Simulation summary

YBeScO4 [Pnma] / r²SCAN / density ρ 4.22 g/cc / decomposition energy ΔEd (compound minus competing phases) 22 meV per atom / cohesion energy 6.92 eV per atom
Sr5Mn2Sn2Te3 [I4/mmm] / r²SCAN / density ρ 4.87 g/cc / cohesion energy 3.67 eV per atom
BiCl3 [P21/c] / r2SCAN+D4 / density ρ 4.98 g/cc / decomposition energy ΔEd (compound minus competing phases) -264 meV per atom; vs measured: BiCl3 (Pna21): density 4.75 g/cm³ (given as specific gravity)
LiEuSb [P63/mmc] / r²SCAN / density ρ 5.88 g/cc / decomposition energy ΔEd (compound minus competing phases) 12 meV per atom / cohesion energy 3.20 eV per atom / density of states at the Fermi energy 0.14 per eV per atom
PbBiO2F [C2/m] / r²SCAN / density ρ 8.81 g/cc / cohesion energy 3.99 eV per atom
La4Y7Mg7Cu2 [P4mm], without spin polarization / r²SCAN / density ρ 4.39 g/cc / cohesion energy 3.32 eV per atom / density of states at the Fermi energy 1.09 per eV per atom
ScMnCo2 [P4/mmm] / r²SCAN / density ρ 6.77 g/cc / cohesion energy 4.31 eV per atom / density of states at the Fermi energy 0.54 per eV per atom
CsCd4Sb3 [Cmcm] / r2SCAN+rVV10 / density ρ 6.25 g/cc / cohesion energy 2.09 eV per atom / density of states at the Fermi energy 0.005 per eV per atom
Bi2AlS2Br5 [P-1] / r2SCAN+D4 / density ρ 4.50 g/cc / decomposition energy ΔEd (compound minus competing phases) 43 meV per atom
phenakite (beryllium silicate) / r²SCAN / density ρ 2.97 g/cc / cohesion energy 6.39 eV per atom; vs measured: density 3 g/cm³ (phenacite)
Sr2VO(PO4)2 [Cc] / r2SCAN+U / density ρ 4.25 g/cc / decomposition energy ΔEd (compound minus competing phases) -22 meV per atom
NaLaSnS4 [P4122] / r²SCAN / density ρ 3.61 g/cc / decomposition energy ΔEd (compound minus competing phases) 78 meV per atom / cohesion energy 4.25 eV per atom